rhombohedral La4Ba3O9 (space group R3) by r²SCAN -> D_calc 5.84 g/cm³, energy relative to competing phases 43 meV/atom, cohesive energy (E_coh) 6.27 eV atom⁻¹
YPt4Al4 (space group P63/mmc) by GGA-PBEsol -> D_calc 10.62 g/cm³, DOS at the Fermi level 0.37 per eV per atom
TaW4Ge4 (space group I4/m) by r²SCAN -> D_calc 13.29 g/cm³, cohesive energy (E_coh) 6.11 eV atom⁻¹, DOS at the Fermi level 0.282 per eV per atom
NaAgBi2Te4 (space group Imma) by r2SCAN+rVV10 -> D_calc 7.22 g/cm³, energy relative to competing phases 20 meV/atom, cohesive energy (E_coh) 2.83 eV atom⁻¹